First-principles data

[harmonic transition-state theory on rev-vdW-DF2] the reaction Ni(tmeda)Cl2* + AlI2* → Ni(tmeda)Cl* + AlClI2* on Al-terminated NiAl(100), tmeda: tetramethylethylenediamine (remark: this method missed its lab check on barriers; the barrier may be far too high, as the path may not begin at the reactant's lowest pose; only an estimate, as no saddle converged; further bonds break past the saddle): base-10 logarithm of the per-site reverse rate constant in s⁻¹ at 300 °C and unit coverages = 1.9
[G0W0@ωB97X-D3(BJ)//ωB97X-D3(BJ)] gaseous AlMe2(iPr), name: isopropyldimethylaluminium (remark: not checked against measurements): ionisation energy of occupied level 8, counted from the highest, degenerate levels grouped = 14.0 eV, ionisation energy of occupied level 9, counted from the highest, degenerate levels grouped = 15.0 eV, ionisation energy of occupied level 10, counted from the highest, degenerate levels grouped = 15.3 eV, ionisation energy of occupied level 11, counted from the highest, degenerate levels grouped = 18.8 eV, ionisation energy of occupied level 12, counted from the highest, degenerate levels grouped = 21.8 eV, ionisation energy of occupied level 13, counted from the highest, degenerate levels grouped = 22.1 eV
[LC-ωPBE-D3(BJ)/SMD//B3LYP-D4] HF2⁻ attack on a GeH2F-SiH3 cluster representing SiGe with Ge–Si bond rupture in aqueous medium, extra explicit waters: 3, etchant: 1 M, mechanism: associative (remark: this method missed its lab check): ΔG of the reactant complex vs. separated reactants (25 °C) = 17.9 kJ/mol, ΔG of the first intermediate (adduct) vs. separated reactants at 25 °C = 19.7 kJ/mol, ΔG of the second intermediate vs. separated reactants (bond broken, new group bound to the center, 25 °C) = 167.0 kJ/mol, G(product complex) − G(separated reactants) at 25 °C = -2.2 kJ/mol
[PBEsol ΔSCF on r²SCAN+rVV10 geometries] bare Ir(111) slab, N atom (bonded to 2 C and Al) of intact adsorbed Al(NMe2)3, adsorption density 0.98 nm⁻² (remark: not checked against measurements): core-level N 1s binding-energy shift (relative to N bonded to 2 C and Al in gaseous Al(NMe2)3, after adding the adsorbate-free surface's work function) = -0.73 eV
[HISS] diamond-cubic Ge (Fd-3m), Si on Ge's site next to a vacancy of Ge, net spin 2 μB at charge -2 and 1 μB at charge -3 (remark: the spin is unsure; the pair isn't bound at some charges; other motions may carry the capture; the carrier moves to other atoms on the way, and a lower barrier may exist; such barriers missed their lab check, and real ones can be far lower): hole capture barrier from Marcus theory (initial charge state -3) = 0.95 eV
[ωB97X-D3(BJ)] gas-phase reaction HfCpCl3 + Si(OH)(OSiH3)3 → Hf(OH)Cl3 + Si(OSiH3)3(cyclo[CHCHCHCHCH]), second reactant: a molecular model of a lone silanol; surface modeled: silica: ΔS_rxn at 298 K and 1 bar = -14.8 J/(mol K), ZPE contribution to the enthalpy of reaction = -5.6 kJ/mol
[r²SCAN ΔSCF on r²SCAN+rVV10 geometries] pristine (-111) facet of m-HfO2, I atom (in I3Ti; bonded to Ti, and to Hf of the surface) of reacted TiI4 (split into I3Ti (on Hf and O) and I (on Hf)), adsorption density 0.76 nm⁻² (remark: its lab check passed, but had no case like this; other products may be lower): I 3d5/2 core ionization energy (relative to the vacuum level of the surface with no adsorbate, calibrated using one experimental peak) = 624.77 eV
[rev-vdW-DF2] adsorbate-free Au(111) surface, ordered monolayer of the alcohol C18H38O (R-OH → RO* + ½ H2, R = octadecyl), 2-molecule cell, 3.92 molecules/nm² (remark: without the herringbone reconstruction): number of gauche defects in the tails = 0 per cell, avg. no. of bonds to substrate = 2 per molecule, mean O_ads–Au_surf bond length = 2.29 Å
[HSE06 on r²SCAN geometries] amorphous Ga-Zn oxide (Ga:Zn = 1:1), O atom (bonded to 2 Ga and 1 Zn; 3.60 Å from the defect) at an O vacancy (charge 0; the missing O was bonded to 1 Ga and 2 Zn; nearest metals Ga at 1.5 Å, Zn at 1.8 Å, Zn at 2.1 Å, Ga at 2.8 Å and Ga at 3.3 Å) (remark: such values missed their lab check; a learned potential made the glass; the sign means little, as η is near 1): nuclear quadrupole coupling constant C_Q of ¹⁷O = -4.01 MHz
[PBE0-D3(BJ) on r²SCAN+rVV10 geometries] Zr2Al2O7 (amorphous), reaction Zr-O + HCl → Zr-Cl + H-O of one molecule with one Zr-O bond, min. found across such bonds (remark: the same calculation in r2SCAN+rVV10 missed its lab check on reaction energies; a learned potential made the glass; the search is unsure in glasses with a metal; the attacked bond doesn't fully break): reaction energy relative to the gas-phase molecule and the pristine glass (negative = exothermic) = -0.53 eV
[HSE06] wurtzite GaN (P63mc, #186), substitutional Re impurity at the Ga site (ReGa), charge +2, spin 1, about C3v symmetry, nucleus: Ga with 4 N at 1.92 to 2.04 Å, 3.21 Å from the atom with the most spin, mean of 3 alike (remark: the isotropic part lacks core polarization): smallest-magnitude principal value of the ⁶⁹Ga hyperfine tensor = 40.0 MHz, middle principal value of A(⁶⁹Ga) by magnitude = 40.3 MHz, principal value of A(⁶⁹Ga) with the greatest magnitude = 50.9 MHz
[r²SCAN on r²SCAN+rVV10 geometries] amorphous SiOₓ with x = 1.75 (modelled as Si40O70), one NH3 molecule, at one cell's bottleneck, in a ring of 8 Si and 7 O atoms, centred 2.39 Å from the nearest atom of the undisturbed glass, closest contact H to O 1.98 Å (remark: not checked against measurements; the glass is a bond-switching model): activation energy of permeability (peak of the lowest-barrier path across the glass, gas-phase reference) = 0.45 eV, overall diffusion barrier along the optimal minimum-energy path (MEP) through the glass, referenced to the lowest-energy site = 0.87 eV
[HSE06 on r²SCAN geometries] a-InGaZnO (In:Ga:Zn = 1:3:6), Zn atom (neighbours O at 1.90 and 1.92 Å; H at 1.75 Å; nearest metal Zn at 2.69 Å; 1.54 Å from the defect) at an O vacancy holding one H (charge 0; as H on metal; the missing O was bonded to 1 Ga and 3 Zn; nearest metals Zn at 1.5 Å, Zn at 1.9 Å, Zn at 2.3 Å, Ga at 2.5 Å and In at 3.6 Å) (remark: not checked against measurements; a learned potential made the glass; it may ionize in a larger cell; the isotropic part lacks core polarization; this form is never the stable one in HSE06): a_iso(⁶⁷Zn) = 262 MHz, principal ⁶⁷Zn HFCC (smallest in magnitude) = 248 MHz, intermediate-magnitude principal value of the ⁶⁷Zn hyperfine tensor = 251 MHz, principal ⁶⁷Zn HFCC (largest in magnitude) = 286 MHz
[HISS] beta-Si3N4 (P63/m, #176), Mg–Si complex (MgSi–SiN), N site, CN = 3 (Si), d_avg = 1.74 Å, M = 1 μB (q = +2), 0 μB (q = +1), metastable at q = +1 (remark: it has rearranged away from the named sites; a lower electronic state was found; such values missed their lab check): vertical luminescence energy for conduction-band electron capture, initial defect charge +2 = 1.95 eV, vertical excitation energy from the defect level to the CBM, initial charge state +1 = 3.90 eV, vertical luminescence energy for valence-band hole capture, initial defect charge +1 = 2.72 eV, vertical optical ionization energy, hole to the valence band, initial charge state +2 = 4.68 eV
[transition-state theory on RPBE with r²SCAN+rVV10's prefactor] isolated Mg adatom on Cu(110) (remark: the same calculation in r2SCAN+rVV10 missed its lab check on barriers; only a scale, as the barrier is under 3 kT): surface-diffusion hop rate per path, lowest-barrier direction, 250 °C = 1.6e+11 s⁻¹, surface-diffusion hop rate per path, lowest-barrier direction, 400 °C = 3e+11 s⁻¹
[transition-state theory on r²SCAN+rVV10 with PBEsol's prefactor] Zr monomer at a close-packed step on Ta(110) (remark: this method missed its lab check on barriers; the slab's magnetism may be an artefact): per-path rate constant for hopping along the foot of the step at 25 °C = 9.3e+06 s⁻¹, per-path rate constant for hopping along the foot of the step at 100 °C = 1.1e+08 s⁻¹, per-path rate constant for hopping along the foot of the step at 250 °C = 1.9e+09 s⁻¹, per-path rate constant for hopping along the foot of the step at 400 °C = 9.1e+09 s⁻¹